First-principles data

formula	symmetry	case	theory	remark	result
LaBiO<sub>2</sub>Te	I4mm, #107	-	r2SCAN+SOC	The undoped crystal's own electrons and holes change the coefficient by 10 μV/K or more up to 10¹⁸ per cm³ at 600 K and up to 10¹⁹ at 900 K, and the second set's often at heavier doping and lower temperature too. Those values hang on the gap, and on giving electrons and holes the same relaxation time. r2SCAN usually makes a gap too narrow. HSE06 gives these bands a gap of 1.01 eV	electrical conductivity per relaxation time σ/τ of the undoped material at 600 K 0.0059 ×10¹⁸ per Ω m s; electrical conductivity per relaxation time σ/τ of the undoped material at 900 K 0.13 ×10¹⁸ per Ω m s
ZnBeTe<sub>2</sub>	Cm, #8	-	r2SCAN+rVV10 and r2SCAN	signs depend on the cell's orientation	piezoelectric polarisation per unit strain, e<sub>31</sub> 0.07 C/m²; piezoelectric polarisation per unit strain, e<sub>32</sub> -0.03 C/m²; piezoelectric polarisation per unit strain, e<sub>33</sub> 0.00 C/m²; piezoelectric polarisation per unit strain, e<sub>35</sub> 0.02 C/m²
Al<sub>17</sub>O<sub>21</sub>N<sub>3</sub>	P1, #1	electron carriers	HSE06+SOC	-	thermoelectric power (TEP) at 600 K with doping of 1e+18 per cubic centimetre -460 uV/K; thermoelectric power (TEP) at 600 K with doping of 1e+19 per cubic centimetre -266 uV/K; thermoelectric power (TEP) at 600 K with doping of 1e+20 per cubic centimetre -101 uV/K
CaCo<sub>2</sub>Si<sub>2</sub>	I4/mmm, #139	-	r2SCAN	-	zero-point lattice expansion ΔV/V 0.61 % of volume; average atomic volume at 300 K 14.94 Å³/atom; density at 300 K 4.76 g/cc; static-lattice bulk modulus 117 GPa; bulk modulus (0 K) 113 GPa; bulk modulus (300 K) 110 GPa
Zn(AsF<sub>6</sub>)<sub>2</sub> (zinc hexafluoroarsenate)	P-1, #2	at 300 kelvin	r2SCAN+rVV10	-	median mean free path of heat-carrying phonons 10 nm; median speed of heat-carrying phonons 1.9 km/s; median phonon lifetime (heat-carrying modes) 4.8 ps
AgCuIn<sub>2</sub>Sn<sub>2</sub>S<sub>8</sub>	Imm2, #44	-	r2SCAN	-	largest longitudinal piezoelectric stress constant 0.18 C/m²; largest longitudinal piezoelectric modulus d 2.3 pC/N; highest shear-mode piezoelectric charge coefficient 4.5 pC/N; magnitude of the hydrostatic piezoelectric coefficient d<sub>h</sub> 0.2 pC/N; highest longitudinal piezoelectric coefficient g 19.9 mV m/N; maximum k_t² 0.2 %
SbO2	Pna21	at 300 K	r2SCAN	-	phonon frequency below which 50% of the heat is carried for a grain size of 100 nm 81 cm^-1; phonon frequency below which 90% of the heat is carried for a grain size of 100 nm 246 cm^-1
Sr<sub>2</sub>MgBiSb	Cmc2<sub>1</sub>, #36	-	r2SCAN and r2SCAN+rVV10	-	wavenumber of the highest-lying longitudinal polar phonon 257 cm^-1